Computed values

* Si replacing As near the interface of Al2O3 on As-terminated In0.5Ga0.5As(001), 3.8 Å into the In0.5Ga0.5As from interface 1, the upper As-terminated (001) face of In0.5Ga0.5As against Al2O3: HSE06 (remark: one site in one model; shallow levels aren't counted) equilibrium defect charge state across the full band gap of In0.5Ga0.5As -1 e